DFT results

Task: estimate the r²SCAN + spin-orbit coupling result for C32H34N2O2S2 (P-1, #2).
Answer: spin splitting of the valence band 0.00 meV, coefficient α of the SOC-induced valence-band spin splitting 0.00 eV Å, energy separation of the spin-split conduction bands 0.00 meV and CB spin-splitting coefficient α 0.00 eV Å

Task: estimate the r²SCAN + spin-orbit coupling result for ordered Ca2Ge0.5Si0.5 (R-3m, #166).
Answer: spin splitting of the valence band 0.00 meV, coefficient α of the SOC-induced valence-band spin splitting 0.00 eV Å, energy separation of the spin-split conduction bands 0.00 meV and CB spin-splitting coefficient α 0.00 eV Å

Q: What does r²SCAN + spin-orbit coupling give for Rb2CaCd2Te4 (C2/m, #12)?
A: The spin splitting of the valence band is 0.00 meV, the coefficient α of the SOC-induced valence-band spin splitting is 0.00 eV Å, the energy separation of the spin-split conduction bands is 0.00 meV and the CB spin-splitting coefficient α is 0.00 eV Å.

Task: estimate the r²SCAN + spin-orbit coupling result for CsBiTeO6 (P312).
Answer: spin splitting of the valence band 0.00 meV and energy separation of the spin-split conduction bands 0.00 meV

Q: What does r²SCAN + spin-orbit coupling give for C16H18NPS2 (P-1)?
A: The spin splitting of the valence band is 0.00 meV, the coefficient α of the SOC-induced valence-band spin splitting is 0.00 eV Å, the energy separation of the spin-split conduction bands is 0.00 meV and the CB spin-splitting coefficient α is 0.00 eV Å.

Q: What does r²SCAN + spin-orbit coupling give for C7H7IO2 (P2_1, #4)?
A: The spin splitting of the valence band is 74 meV and the energy separation of the spin-split conduction bands is 8 meV.

Q: What does r²SCAN + spin-orbit coupling give for Cu2ZrTe2Se (C2/m, #12)?
A: The spin splitting of the valence band is 0.00 meV, the coefficient α of the SOC-induced valence-band spin splitting is 0.00 eV Å, the energy separation of the spin-split conduction bands is 0.00 meV and the CB spin-splitting coefficient α is 0.00 eV Å.

Task: estimate the r²SCAN + spin-orbit coupling result for C14H12F2N4O4 (Cc).
Answer: spin splitting of the valence band 0.00 meV and energy separation of the spin-split conduction bands 0.00 meV

Task: estimate the r²SCAN + spin-orbit coupling result for C7H5Cl2NS (P2_1/c, #14).
Answer: spin splitting of the valence band 0.00 meV, coefficient α of the SOC-induced valence-band spin splitting 0.00 eV Å, energy separation of the spin-split conduction bands 0.00 meV and CB spin-splitting coefficient α 0.00 eV Å

Task: estimate the r²SCAN + spin-orbit coupling result for Cs4P2Se6·4H2O (Pnnm, #58).
Answer: spin splitting of the valence band 0.00 meV, coefficient α of the SOC-induced valence-band spin splitting 0.00 eV Å, energy separation of the spin-split conduction bands 0.00 meV and CB spin-splitting coefficient α 0.00 eV Å

Q: What does r²SCAN + spin-orbit coupling give for CaZrTeO6 (P312, #149)?
A: The spin splitting of the valence band is 2 meV and the energy separation of the spin-split conduction bands is 0.00 meV.

Task: estimate the r²SCAN + spin-orbit coupling result for Ag2SbBr5 (Cm, #8).
Answer: spin splitting of the valence band 57 meV, energy separation of the spin-split conduction bands 5 meV and CB spin-splitting coefficient α 0.10 eV Å

Task: estimate the r²SCAN + spin-orbit coupling result for alpha-NaVO3 (C2/c, #15).
Answer: spin splitting of the valence band 0.00 meV, coefficient α of the SOC-induced valence-band spin splitting 0.00 eV Å, energy separation of the spin-split conduction bands 0.00 meV and CB spin-splitting coefficient α 0.00 eV Å

Q: What does r²SCAN + spin-orbit coupling give for SrInTaO5 (C2/c)?
A: The spin splitting of the valence band is 0.00 meV, the coefficient α of the SOC-induced valence-band spin splitting is 0.00 eV Å, the energy separation of the spin-split conduction bands is 0.00 meV and the CB spin-splitting coefficient α is 0.00 eV Å.

Q: What does r²SCAN + spin-orbit coupling give for K2Zn5As4 (Cmcm, #63)?
A: The spin splitting of the valence band is 0.00 meV, the coefficient α of the SOC-induced valence-band spin splitting is 0.00 eV Å, the energy separation of the spin-split conduction bands is 0.00 meV and the CB spin-splitting coefficient α is 0.00 eV Å.

Task: estimate the r²SCAN + spin-orbit coupling result for RbBiBr4 (C2/c, #15).
Answer: spin splitting of the valence band 0.00 meV, coefficient α of the SOC-induced valence-band spin splitting 0.00 eV Å, energy separation of the spin-split conduction bands 0.00 meV and CB spin-splitting coefficient α 0.00 eV Å

Q: What does r²SCAN + spin-orbit coupling give for Sr6PN2F3 (C2/m, #12)?
A: The spin splitting of the valence band is 0.00 meV, the coefficient α of the SOC-induced valence-band spin splitting is 0.00 eV Å, the energy separation of the spin-split conduction bands is 0.00 meV and the CB spin-splitting coefficient α is 0.00 eV Å.

Q: What does r²SCAN + spin-orbit coupling give for AgAlSi2O6 (C2/c, #15)?
A: The spin splitting of the valence band is 0.00 meV, the coefficient α of the SOC-induced valence-band spin splitting is 0.00 eV Å, the energy separation of the spin-split conduction bands is 0.00 meV and the CB spin-splitting coefficient α is 0.00 eV Å.

Q: What does r²SCAN + spin-orbit coupling give for YAgOSe (P4/nmm, #129)?
A: The spin splitting of the valence band is 0.00 meV, the coefficient α of the SOC-induced valence-band spin splitting is 0.00 eV Å, the energy separation of the spin-split conduction bands is 0.00 meV and the CB spin-splitting coefficient α is 0.00 eV Å.

Q: What does r²SCAN + spin-orbit coupling give for RhAsP (P21)?
A: The spin splitting of the valence band is 0.00 meV, the coefficient α of the SOC-induced valence-band spin splitting is 0.15 eV Å and the energy separation of the spin-split conduction bands is 8 meV.

Task: estimate the r²SCAN + spin-orbit coupling result for CaZnOS (P63mc).
Answer: spin splitting of the valence band 0.00 meV and energy separation of the spin-split conduction bands 0.00 meV

Q: What does r²SCAN + spin-orbit coupling give for BaZn2P2 (P-3m1, #164)?
A: The spin splitting of the valence band is 0.00 meV, the coefficient α of the SOC-induced valence-band spin splitting is 0.00 eV Å, the energy separation of the spin-split conduction bands is 0.00 meV and the CB spin-splitting coefficient α is 0.00 eV Å.

Q: What does r²SCAN + spin-orbit coupling give for PdInTaO6 (P4_2nm, #102)?
A: The spin splitting of the valence band is 0.00 meV, the coefficient α of the SOC-induced valence-band spin splitting is 0.06 eV Å, the energy separation of the spin-split conduction bands is 0.00 meV and the CB spin-splitting coefficient α is 0.06 eV Å.

Q: What does r²SCAN + spin-orbit coupling give for Ca2ScNbO6 (C2/m, #12)?
A: The spin splitting of the valence band is 0.00 meV, the coefficient α of the SOC-induced valence-band spin splitting is 0.00 eV Å, the energy separation of the spin-split conduction bands is 0.00 meV and the CB spin-splitting coefficient α is 0.00 eV Å.

Task: estimate the r²SCAN + spin-orbit coupling result for CsCuIF (P3m1, #156).
Answer: spin splitting of the valence band 0.00 meV, energy separation of the spin-split conduction bands 0.00 meV and CB spin-splitting coefficient α 0.07 eV Å

Task: estimate the r²SCAN + spin-orbit coupling result for BaPdF5 (P-1, #2).
Answer: spin splitting of the valence band 0.00 meV, coefficient α of the SOC-induced valence-band spin splitting 0.00 eV Å, energy separation of the spin-split conduction bands 0.00 meV and CB spin-splitting coefficient α 0.00 eV Å

Task: estimate the r²SCAN + spin-orbit coupling result for Ga2GeO4 (Ama2, #40).
Answer: spin splitting of the valence band 0.00 meV and energy separation of the spin-split conduction bands 24 meV

Q: What does r²SCAN + spin-orbit coupling give for CeBrCl3 (C2/m, #12)?
A: The spin splitting of the valence band is 0.00 meV, the coefficient α of the SOC-induced valence-band spin splitting is 0.00 eV Å, the energy separation of the spin-split conduction bands is 0.00 meV and the CB spin-splitting coefficient α is 0.00 eV Å.

Task: estimate the r²SCAN + spin-orbit coupling result for La2PtO2 (I4/mmm, #139).
Answer: spin splitting of the valence band 0.00 meV, coefficient α of the SOC-induced valence-band spin splitting 0.00 eV Å, energy separation of the spin-split conduction bands 0.00 meV and CB spin-splitting coefficient α 0.00 eV Å

Q: What does r²SCAN + spin-orbit coupling give for CsBa2IO6 (R-3)?
A: The spin splitting of the valence band is 0.00 meV, the coefficient α of the SOC-induced valence-band spin splitting is 0.00 eV Å, the energy separation of the spin-split conduction bands is 0.00 meV and the CB spin-splitting coefficient α is 0.00 eV Å.

Task: estimate the r²SCAN + spin-orbit coupling result for Mg2PSe (R3m).
Answer: spin splitting of the valence band 0.00 meV and energy separation of the spin-split conduction bands 0.00 meV

Task: estimate the r²SCAN + spin-orbit coupling result for C14H13IN2O5 (Cc, #9).
Answer: spin splitting of the valence band 1 meV and energy separation of the spin-split conduction bands 0.00 meV